r²SCAN gives Zr3CP [Cmcm, #63] an enthalpy of formation of -1.18 eV/atom. r²SCAN predicts that ZrTi3C2 [P-3m1] (remark: the magnetic order is undecided) has a maximum on-site magnetic moment of 0.05 Bohr magnetons, a magnetisation μ_0M of 0.06 T and a modulus of the electron spin polarization P(E_F) of 8 %. r²SCAN predicts that the (310) surface of cubic perovskite SrTaO3 [Pm-3m] has a surface energy γ of 1.17 J/m^2. r2SCAN+rVV10 gives Sr2Sc2Sn2O [I4/mmm] a modulus of rigidity of 41 GPa and a Young's modulus E of 100 GPa.